| formula | symmetry | method | result |
|---|---|---|---|
| (20-21) Nb<sub>2</sub>Ti surface | P-3m1, #164 | r2SCAN+rVV10 | work function Φ 3.62 eV |
| V<sub>3</sub>NbO<sub>8</sub> | Cm, #8 | r2SCAN+U | mean atomic volume 12.2 A^3/atom |